First-principles data

diamond cubic elemental silicon, S–Sn complex (S$_{Si}$–Sn$_{Si}$), total spin moment of 0 μB in the +2 charge state and 1 μB in the +1 charge state / HISS (remark: such values missed their lab check) / relaxation energy (charge +2, from the geometry of charge +1): 0.04 eV / Huang Rhys factor (charge +2, from the geometry of charge +1): 1.3 / effective phonon energy (charge +2, along the +2/+1 configuration coordinate): 27 meV / relaxation energy (charge +1, from the geometry of charge +2): 0.03 eV / Huang Rhys factor (charge +1, from the geometry of charge +2): 1.2 / effective phonon energy (charge +1, along the +2/+1 configuration coordinate): 25 meV
m-hafnium(IV) oxide, As substitutional on Hf (As$_{Hf}$), total spin moment of 0 μB in the -3 charge state and 1 μB in the -4 charge state / DD-r2SCAN (remark: one charge is never the lowest (negative U); the same atoms are lower as another defect; a lower electronic state was found; it has rearranged away from the named sites; such values missed their lab check) / relaxation energy (charge -3, from the geometry of charge -4): 3.01 eV
alpha-aluminum(III) oxide, Sb substitutional on Al (Sb$_{Al}$), total spin moment of 0 μB in the 0 charge state and 1 μB in the -1 charge state / r2SCAN meta-GGA (remark: from an extrapolated curve; such values missed their lab check) / relaxation energy (charge -1, from the geometry of charge 0): 1.87 eV / Huang Rhys factor (charge -1, from the geometry of charge 0): 58
bixbyite diindium trioxide (Ia$\bar{3}$), Li substitutional on In (Li$_{In}$), on In bonded to 6 O at 2.19 Å on average, magnetization 1 μB per cell at charge +1 and 0 μB per cell at charge 0 / HSE06 hybrid DFT (remark: the same atoms are lower as another defect; such values missed their lab check) / relaxation energy (charge +1, from the geometry of charge 0): 0.57 eV / Huang Rhys factor (charge +1, from the geometry of charge 0): 16 / effective phonon energy (charge +1, along the +1/0 configuration coordinate): 28 meV / relaxation energy (charge 0, from the geometry of charge +1): 1.13 eV / Huang Rhys factor (charge 0, from the geometry of charge +1): 34 / effective phonon energy (charge 0, along the +1/0 configuration coordinate): 29 meV